Simulation summary

CH3CHI on the (0001) surface of ruthenium by RPBE//rev-vdW-DF2 (remark: the same calculation in rev-vdW-DF2 missed its lab check) => E_f [CH4(g)/HI(g)/H2(g) reference] 3.33 eV
interstitial O in amorphous InGaZnO4, at a site where it rests at charge 0 as a peroxide ion, with O bonded to Ga at 1.99 Å, Zn at 2.06 Å, In at 2.30 Å, and O bonded to Zn at 1.99 Å, Zn at 2.20 Å, Fermi level at the conduction band minimum, against ½O2 by hybrid DFT (HSE06) (remark: a learned potential made the glass; not checked against measurements, and a related check on crystals missed; one site in one model) => formation energy of the defect in the 0 charge state 1.11 eV, formation energy of the defect in the -2 charge state -1.51 eV
MoO(OH)Cl2 on the (321) surface of molybdenum by rev-vdW-DF2 (remark: this method missed its lab check) => E_f (vs. Mo(s), HCl(g), H2O(g), H2(g)) -6.59 eV